According to r²SCAN, Cl diffusion along the Cu(111)/O-terminated α-quartz SiO2(0001) coincidence interface (near-coincidence 4:1 cell, rotated through 0°, SiO2 layer under 2.8% and 2.8% in-plane strain) (remark: this method missed its lab check; an idealized interface) has a Cl–V pair migration energy along [-101] (Cu sites) of 1.74 eV and a Cl–V pair migration energy along [1-21] (Cu sites) of 1.74 eV.